Simulation summary

Within r2SCAN+rVV10, the Wulff shape of non-polar orthorhombic (Pbcn) Hf0.5Zr0.5O2 (with water at a chemical potential of -1.5 eV from a free molecule's energy at 0 K, built from the faces (001), (010), (011), (100), (101), (110), (111)) (remark: not checked against measurements) is found to have an area share of the (101) faces of 0.0 %.